PbFCl-type YOCl, neutral Y-site vacancy (V_{Y}), relative to the pure elements, supercell of 24 atoms
functional: r2SCAN+rVV10
remark: doubtful: it includes the strain energy of another functional's geometry
defect formation energy: 14.29 eV

Pd6NiCu (C2/m), neutral Pd-on-Cu antisite, 32-atom cell, from the pure elements
functional: r2SCAN
defect formation energy: 0.17 eV

Ca5Mg (#187), neutral H interstitial defect (H_{i}), supercell size: 24 atoms, chemical potential limit: Mg-rich
functional: HSE06
remark: doubtful: it includes the strain energy of another functional's geometry
defect formation energy: -0.84 eV

Ga5AlP5Sb (#25), neutral Ga on the P site (Ga_{P}) (site 2 of 5), relative to the pure elements, supercell of 24 atoms
functional: PET-OMat-S (machine-learned potential)
defect formation energy: 2.23 eV

Na3Ba3PBi2 (#157), neutral Na-site vacancy (V_{Na}), relative to the pure elements, supercell of 27 atoms
functional: PBEsol
defect formation energy: 1.25 eV

Hf5ZrN5 (#12), neutral Hf-site vacancy (V_{Hf}) (site 1 of 3), relative to the pure elements, supercell of 44 atoms
functional: SevenNet-l3i5 (machine-learned potential)
defect formation energy: 2.42 eV

Y3Sc2In2N7 (R3m), neutral In-on-Sc antisite (site 1 of 2), 42-atom cell, from the pure elements
functional: r2SCAN+D3(BJ)
defect formation energy: 4.40 eV

Pt7Ni5 (P2/m), neutral Pt vacancy (next to 5 Ni and 7 Pt), 24-atom cell, Pt-rich
functional: PBEsol
remark: doubtful: it relaxed to a cell whose proportions differ from the given one's by over 8%
defect formation energy: 1.48 eV

BaAgSi (#71), neutral Si on the Ag site (Si_{Ag}), relative to the pure elements, supercell of 24 atoms
functional: SevenNet-0 (machine-learned potential)
defect formation energy: 0.02 eV

Ca3La2 (R-3m), neutral Ca vacancy (next to 9 Ca and 3 La), 35-atom cell, Ca-rich
functional: r2SCAN
defect formation energy: 1.28 eV

Ni9InSn2 (#123), neutral In-site vacancy (V_{In}), relative to the pure elements, supercell of 48 atoms
functional: PBEsol
defect formation energy: 3.10 eV

Ba6RhSb2 (#157), neutral N interstitial defect (N_{i}), relative to the pure elements, supercell of 27 atoms
functional: PBEsol
defect formation energy: -1.41 eV

UNi2P2 (#139), neutral Ni-site vacancy (V_{Ni}), relative to the pure elements, supercell of 25 atoms
functional: LDA
remark: doubtful: it includes the strain energy of another functional's geometry
defect formation energy: 0.89 eV

CsCuC2 (P42/mmc), neutral Cu vacancy, 32-atom cell, from the pure elements
functional: PBEsol
defect formation energy: 3.43 eV

ScVCr2O6 (#146), neutral Sc-site vacancy (v_{Sc}), relative to the pure elements, supercell of 40 atoms
functional: PBEsol
defect formation energy: 5.57 eV

WMo3Se2Te6 (#8), neutral Mo on the Te site (Mo_{Te}) (site 5 of 6), relative to the pure elements, supercell of 24 atoms
functional: r2SCAN+rVV10
defect formation energy: 4.32 eV